- Sc10Ag8SnSi in I4/mmm: vdW-DF3-opt2 (remark: doubtful: it includes the strain energy of another functional's geometry) ΔE_mix vs. P4/mmm Sc₅Ag₄Si and P4/mmm Sc₅Ag₄Sn 10.96 meV per atom